- a-InGaZnO4 obtained at a quenching rate of 270 K ps⁻¹, O atom (bonded to 3 In and 1 Zn; 2.80 Å from the defect) at interstitial H (charge -1; as H on metal; nearest metals In at 1.8 Å, Zn at 2.0 Å, Zn at 2.5 Å, Ga at 3.2 Å and Zn at 3.2 Å): r²SCAN (remark: such values missed their lab check; a learned potential made the glass; usually not the lowest form at this charge; includes a lasting rearrangement of the glass) quadrupole coupling C_Q of ¹⁷O -1.71 MHz, field-gradient asymmetry η 0.71